First-principles data

| Compound | Space group | Functional | Result |
|---|---|---|---|
| In5PAs4 | I-4m2 | DFT (LDA) | G_VRH 28.92 GPa; aggregate Young's modulus Y (VRH) 75.01 GPa; elastic constant C11 106.3 GPa; elastic constant C12 29.54 GPa; elastic constant C13 48.86 GPa; elastic constant C33 86.28 GPa |
| Ru4HfSi3 | Im-3m | DFT-PBEsol | G_VRH 117.8 GPa; aggregate Young's modulus Y (VRH) 307.3 GPa; maximum phonon frequency at Γ (simulation cell) 296.9 cm-1; mixing energy relative to RuSi and RuHf in the Pm-3m structure 24.05 meV per atom; VRH Poisson's ratio 0.304; isotropic aggregate VP 6.340 km/s |